Simulation summary

Within r²SCAN, RaSbO$_3$ [Fm$\bar{3}$m, no. 225] is found to have an electronic permittivity of 6.06, a lowest optical vibration at Γ of 87 cm⁻¹, a highest vibration at Γ, with the longitudinal shift of 587 cm⁻¹ and a mean frequency of the polar vibrations of 121 cm⁻¹.
ZnPtGe [P4$_2$/mmc, no. 131] was studied in GGA-PBEsol, where its formation energy equals -0.39 eV/atom.
Within r²SCAN, Na$_2$SbH [Cmcm, no. 63] is found to have a net magnetic moment of 0.00 μB/atom.
AlBeCuTe$_3$ [I$\bar{4}$2d, no. 122] was studied in r2SCAN, of the electrons alone, at long wavelengths, where its refractive index equals 2.815 and its birefringence equals 0.001.